DFT results

Calculations on protoenstatite (MgSiO3) with r²SCAN yield an upper limit of the phonon spectrum of 1159 1/cm, a phonon band centre of 496 1/cm, a first-moment Debye temperature of 952 K, a width of the widest forbidden frequency range between phonon bands of 138 1/cm, a vibrational zero-point energy of 92.3 meV/atom and a specific heat at constant volume at 298 K of 0.803 J/(g K). Experimentally, MgSiO3 (enstatite, Pbca) has a Debye temperature of 719 K. Calculations on AgMn2InTe4 (space group I-42m) with r2SCAN+rVV10 yield an upper limit of the phonon spectrum of 207 1/cm, a maximum longitudinal phonon frequency at the Gamma point of 207 1/cm, a phonon band centre of 116 1/cm, a first-moment Debye temperature of 222 K, a width of the widest forbidden frequency range between phonon bands of 27 1/cm and a vibrational zero-point energy of 21.5 meV/atom. Calculations on Rb2Ba3Cu2Sb2S10 (space group C2/m) with r2SCAN+rVV10 yield an upper limit of the phonon spectrum of 419 1/cm, a phonon band centre of 157 1/cm, a first-moment Debye temperature of 302 K, a width of the widest forbidden frequency range between phonon bands of 53 1/cm, a vibrational zero-point energy of 29.2 meV/atom and a specific heat at constant volume at 298 K of 0.349 J/(g K). Calculations on CsGdS2 (space group P6_3/mmc) with r2SCAN+rVV10 yield an upper limit of the phonon spectrum of 286 1/cm, a phonon band centre of 150 1/cm, a first-moment Debye temperature of 287 K, a width of the widest forbidden frequency range between phonon bands of 30 1/cm, a vibrational zero-point energy of 27.8 meV/atom and a specific heat at constant volume at 298 K of 0.267 J/(g K). With r²SCAN, we obtain for Ni3Ti-type HfPt3 an upper limit of the phonon spectrum of 184 1/cm, a phonon band centre of 121 1/cm, a first-moment Debye temperature of 233 K, a width of the widest forbidden frequency range between phonon bands of 0 1/cm, a vibrational zero-point energy of 22.6 meV/atom and a specific heat at constant volume at 298 K of 0.127 J/(g K). Calculations on Ta4BTe8 (space group Pbam) with r2SCAN+rVV10 yield an upper limit of the phonon spectrum of 708 1/cm, a phonon band centre of 163 1/cm, a first-moment Debye temperature of 314 K, a width of the widest forbidden frequency range between phonon bands of 344 1/cm, a vibrational zero-point energy of 30.4 meV/atom and a specific heat at constant volume at 298 K of 0.172 J/(g K). With r²SCAN, we obtain for TlEuMo2O8 (space group P4/nnc) an upper limit of the phonon spectrum of 925 1/cm, a phonon band centre of 341 1/cm, a first-moment Debye temperature of 655 K, a width of the widest forbidden frequency range between phonon bands of 375 1/cm, a vibrational zero-point energy of 63.5 meV/atom and a specific heat at constant volume at 298 K of 0.342 J/(g K). With r2SCAN+U+rVV10, we obtain for MoF5 (space group Pbcm) an upper limit of the phonon spectrum of 792 1/cm, a maximum longitudinal phonon frequency at the Gamma point of 792 1/cm, a phonon band centre of 307 1/cm, a first-moment Debye temperature of 589 K, a width of the widest forbidden frequency range between phonon bands of 135 1/cm and a vibrational zero-point energy of 57.1 meV/atom. Calculations on MnV2Se2S2 (space group C2/m) with r²SCAN (remark: may be too low, without LO-TO splitting) yield an upper limit of the phonon spectrum of 330 1/cm. Calculations on MgCdTeSe (space group R3m) with r2SCAN+rVV10 yield an upper limit of the phonon spectrum of 280 1/cm, a maximum longitudinal phonon frequency at the Gamma point of 279 1/cm, a phonon band centre of 141 1/cm, a first-moment Debye temperature of 271 K, a width of the widest forbidden frequency range between phonon bands of 40 1/cm and a vibrational zero-point energy of 26.2 meV/atom. Calculations on L21 Au2CuAl with r²SCAN yield an upper limit of the phonon spectrum of 254 1/cm. Calculations on In2Mo3O12 (space group Pbcn) with r²SCAN (remark: has imaginary modes) yield an upper limit of the phonon spectrum of 1009 1/cm and a maximum longitudinal phonon frequency at the Gamma point of 1009 1/cm. Calculations on Ba2CaCuMn2F14 (space group C2/c) with r2SCAN+U yield an upper limit of the phonon spectrum of 658 1/cm, a maximum longitudinal phonon frequency at the Gamma point of 658 1/cm, a phonon band centre of 257 1/cm, a first-moment Debye temperature of 493 K, a width of the widest forbidden frequency range between phonon bands of 32 1/cm and a vibrational zero-point energy of 47.8 meV/atom. Calculations on FeOsO4 (space group I4_1md) with r2SCAN+U (remark: may be too low, without LO-TO splitting) yield an upper limit of the phonon spectrum of 765 1/cm. With r²SCAN, we obtain for Ba3ZnNb2O9 (space group P-3m1) an upper limit of the phonon spectrum of 800 1/cm, a maximum longitudinal phonon frequency at the Gamma point of 787 1/cm, a phonon band centre of 296 1/cm, a first-moment Debye temperature of 567 K, a width of the widest forbidden frequency range between phonon bands of 76 1/cm and a vibrational zero-point energy of 55.0 meV/atom. With r2SCAN+rVV10, we obtain for Sb2Se2S (space group R-3m) (remark: may be too low, without LO-TO splitting) an upper limit of the phonon spectrum of 252 1/cm.